r2SCAN+rVV10 gives C8H16N4S2 (space group P-1) a me* of 6.40 m_0.